| formula | space group | method | computed band gap E$_g$ [eV] |
|---|---|---|---|
| MgGeTe$_2$ | No. 123 | HSE06 | 0.00 |